ZrTa2N (space group P4/nmm) by r²SCAN+rVV10 -> volume 15.3 Å³ per atom
Sc3GaN2 (space group P63/mmc) by PBEsol with the coupling to phonons -> Sommerfeld coefficient γ 8.20 mJ/(mol K²)
orthorhombic HgGa2Se3 (space group Pmma) by r2SCAN meta-GGA -> volume 27.0 Å³ per atom
(0001)-oriented hexagonal HfZr surface (space group P-6m2) by r2SCAN meta-GGA -> surface energy 2.08 J/m²